CuFe7C2 (P4/mmm, tetragonal) (biaxial ε_∥ = -0.5%, (001) plane) was studied in PBE, where its magnetic moment equals 1.33 μB/atom.
Within PBE, MnBi2Se4 (C2/m, monoclinic) (biaxial ε_∥ = -1%, (001) plane) is found to have a magnetic moment of 0.71 μB/atom.